According to DFT-PBE, monoclinic LaYLu2O6 [Pm, No. 6] has an atomic volume of 14.2 Å3/atom.

At the DFT-PBEsol level, beta1-NiZn shows an incompressibility of 172 GPa.

According to GW (G₀W₀@PBE), MgSiNSb [P3m1] (-1% uniaxial strain along [0001]) has a theoretical min. direct gap of 0.869 eV.

At the DFT-r2SCAN level, cubic Cs2CuAlI6 [Fm-3m, No. 225] (remark: without LO-TO splitting) shows a highest Γ-point phonon frequency of 200 1/cm.